Simulation summary

With HSE06, we obtain for Al_Zr in an MIM capacitor (orthorhombic Hf0.5Zr0.5O2 insulator, TiN(111) electrodes) (2.8 Å from the electrode's outer plane at interface 1, at a site bonded to 6 O, 6.3×10¹³ per cm²) (remark: one site in one model; run without spin) a change in the electrode's Bader electron count caused by the defect of -0.33 and a Bader charge of the Al atom of 1.57 e. With LAK, we obtain for O-vacancy defect in a sandwich of W(110), amorphous HfO2 and W(110) (4.1 Å from the electrode's outer plane at interface 1, in the amorphous HfO2, at a site bonded to 4 Hf, 8.8×10¹³ per cm²) (remark: one site in one model) a change in the electrode's Bader electron count caused by the defect of 0.74. Calculations on Si on Hf's site in a stack of monoclinic HfO2(001) between TaN(001) electrodes (2.5 Å from the electrode's outer plane at interface 1, at a site bonded to 1 N + 6 O, 7.5×10¹³ per cm²) with LAK (remark: one site in one model) yield a change in the electrode's Bader electron count caused by the defect of 0.14 and a Bader charge of the Si atom of 3.25 e. Calculations on interstitial O in a stack of orthorhombic Hf0.5Zr0.5O2 between W(001) electrodes (1.9 Å from the electrode's outer plane at interface 1, 7.5×10¹³ per cm²) with HSE06 (remark: one site in one model) yield a change in the electrode's Bader electron count caused by the defect of -0.94 and a Bader charge of the O atom of -1.37 e. With LAK, we obtain for Ti on Si's site in a stack of amorphous SiO2 between Mo(110) electrodes with 1.8 more O per nm² (2.5 Å from the electrode's outer plane at interface 1, at a site bonded to 4 O, 8.9×10¹³ per cm²) (remark: one site in one model; includes another atom's leaving its site) a change in the electrode's Bader electron count caused by the defect of -0.49 and a Bader charge of the Ti atom of 1.80 e. With LAK, we obtain for an O vacancy in a stack of amorphous ZrO2 between TiN(001) electrodes (2.0 Å from the electrode's outer plane at interface 1, at a site bonded to 1 Ti + 3 Zr, 8.6×10¹³ per cm²) (remark: one site in one model) a change in the electrode's Bader electron count caused by the defect of 0.87. With HSE06, we obtain for N-for-O substitution in the Mo(110)/a-Al2O3/Mo(110) stack (excess O: 6.2 nm⁻²) (1.0 Å from the electrode's outer plane at interface 1, at a site bonded to 1 Al + 3 Mo, 8.9×10¹³ per cm²) (remark: one site in one model; the defect moves or rebonds away from this site) a change in the electrode's Bader electron count caused by the defect of -0.17 and a Bader charge of the N atom of -1.63 e. Calculations on a V_O in a TiN(001)-electrode stack of amorphous Al2O3 (3.5 Å from the electrode's outer plane at interface 2, in the amorphous Al2O3, at a site bonded to 3 Al, 8.6×10¹³ per cm²) with LAK (remark: one site in one model; unstable Bader basins) yield a change in the electrode's Bader electron count caused by the defect of 0.00. Calculations on O-vacancy defect in a sandwich of Pt(111), amorphous ZrO2 and Pt(111) (2.1 Å from the electrode's outer plane at interface 2, at a site bonded to 1 Pt + 3 Zr, 9.9×10¹³ per cm²) with PBEsol (remark: one site in one model) yield a change in the electrode's Bader electron count caused by the defect of 0.89. With HSE06, we obtain for Al_Hf point defect in a-HfO2 sandwiched by Pt(111) contacts (3.1 Å from the electrode's outer plane at interface 1, in the amorphous HfO2, at a site bonded to 6 O, 9.9×10¹³ per cm²) (remark: one site in one model; run without spin) a change in the electrode's Bader electron count caused by the defect of -0.43 and a Bader charge of the Al atom of 2.59 e. Calculations on a V_O in a TiN(001)-electrode stack of amorphous HfO2 (4.3 Å from the electrode's outer plane at interface 2, in the amorphous HfO2, at a site bonded to 3 Hf, 8.6×10¹³ per cm²) with HSE06 (remark: one site in one model) yield a change in the electrode's Bader electron count caused by the defect of 0.00 and a shortest distance between Hf atoms across the vacancy of 3.14 Å. Calculations on N on O's site in a stack of amorphous Al2O3 between Ru(0001) electrodes (1.4 Å from the electrode's outer plane at interface 1, at a site bonded to 2 Al + 1 Ru, 10.5×10¹³ per cm²) with HSE06 (remark: one site in one model; the defect moves or rebonds away from this site; run without spin) yield a change in the electrode's Bader electron count caused by the defect of 0.25 and a Bader charge of the N atom of -1.26 e. Calculations on Ta substituting for Al in a stack of amorphous Al2O3 sandwiched between TaN(001) electrodes, with 4.8 nm⁻² of excess O (2.4 Å from the electrode's outer plane at interface 1, at a site bonded to 4 O, 8.0×10¹³ per cm²) with HSE06 (remark: one site in one model) yield a change in the electrode's Bader electron count caused by the defect of 0.96 and a Bader charge of the Ta atom of 2.99 e. Calculations on interstitial O in a stack of amorphous Ta2O5 sandwiched between TiN(001) electrodes (1.9 Å from the electrode's outer plane at interface 2, 8.6×10¹³ per cm²) with HSE06 (remark: one site in one model) yield a change in the electrode's Bader electron count caused by the defect of -0.76 and a Bader charge of the O atom of -1.25 e. Calculations on V_O in the m-HfO2(010)/Mo(110) stack (two Mo(110) electrodes, O excess of 5.6 nm⁻²) (1.9 Å from the electrode's outer plane at interface 1, at a site bonded to 2 Hf + 1 Mo, 9.4×10¹³ per cm²) with PBEsol (remark: one site in one model) yield a change in the electrode's Bader electron count caused by the defect of 0.75. Calculations on F_O point defect in a-SiO2 sandwiched by Pt(111) contacts (2.2 Å from the electrode's outer plane at interface 1, at a site bonded to 2 Pt + 1 Si, 9.9×10¹³ per cm²) with PBEsol (remark: one site in one model) yield a change in the electrode's Bader electron count caused by the defect of 0.39 and a Bader charge of the F atom of -0.86 e. Calculations on TiN(001)/a-SiO2/TiN(001) stack with 1.7 excess O nm⁻² and an interstitial H (2.0 Å from the electrode's outer plane at interface 1, 8.6×10¹³ per cm²) with HSE06 (remark: one site in one model) yield a change in the electrode's Bader electron count caused by the defect of -0.67 and a Bader charge of the H atom of -0.68 e. Calculations on Y on Hf's site in a stack of monoclinic HfO2(001) between Ti3AlC(001) electrodes (2.9 Å from the electrode's outer plane at interface 1, at a site bonded to 6 O, 7.5×10¹³ per cm²) with PBEsol (remark: one site in one model) yield a change in the electrode's Bader electron count caused by the defect of -0.10 and a Bader charge of the Y atom of 2.09 e. Calculations on H on O's site in a stack of amorphous HfO2 between Ru(0001) electrodes (1.0 Å from the electrode's outer plane at interface 1, at a site bonded to 3 Hf + 1 Ru, 10.5×10¹³ per cm²) with r2SCAN (remark: one site in one model; the defect moves or rebonds away from this site) yield a change in the electrode's Bader electron count caused by the defect of 0.64, a shortest bond length of the H atom, to Ru of 1.83 Å and a Bader charge of the H atom of -0.38 e. Calculations on Ru on Si's site in a stack of amorphous SiO2 between Ru(0001) electrodes with 1.1 more O per nm² (2.1 Å from the electrode's outer plane at interface 1, at a site bonded to 4 O, 10.5×10¹³ per cm²) with r2SCAN (remark: one site in one model; includes another atom's leaving its site) yield a change in the electrode's Bader electron count caused by the defect of -0.89, a shortest bond length of the Ru atom, to O of 1.93 Å and a Bader charge of the Ru atom of 0.85 e. With LAK, we obtain for V_O defect in a stack of a-SiO2 sandwiched between TaN(001) electrodes, with added O at an areal density of 4.0 nm⁻² (2.2 Å from the electrode's outer plane at interface 1, at a site bonded to 1 Si + 1 Ta, 8.0×10¹³ per cm²) (remark: one site in one model) a change in the electrode's Bader electron count caused by the defect of 0.26. With LAK, we obtain for H interstitial in a stack of monoclinic HfO2(001) between two TaC(001) electrodes (1.9 Å from the electrode's outer plane at interface 1, 7.5×10¹³ per cm²) (remark: one site in one model) a change in the electrode's Bader electron count caused by the defect of -0.47 and a Bader charge of the H atom of -0.61 e. With HSE06, we obtain for N-for-O substitution in the W(110)/a-Al2O3/W(110) stack (excess O: 6.2 nm⁻²) (8.8 Å from the electrode's outer plane at interface 1, in the amorphous Al2O3, at a site bonded to 3 Al, 8.8×10¹³ per cm²) (remark: one site in one model; includes another atom's leaving its site; unstable Bader basins) a change in the electrode's Bader electron count caused by the defect of -0.45 and a Bader charge of the N atom of -2.44 e.